We ran ωB97X-D3(BJ) on the gas-phase silylation MoO2Br2 + Si2Cl6 → MoO2(SiCl3)Br + SiBrCl3 and found that its internuclear separation of the reacting Mo–Br bond in the first reactant is 2.38 Å, its Mo-Br Mayer BO (reacting bond, reactant 1) is 1.03, its atomic charge of Mo in the first reactant from Hirshfeld population analysis is 0.83 e, its Si–Si distance of the second reactant's reacting bond is 2.31 Å, its Mayer bond order of the reacting Si–Si bond in the second reactant is 0.90 and its Hirshfeld charge of the reacting Si atom in the second reactant is 0.24 e.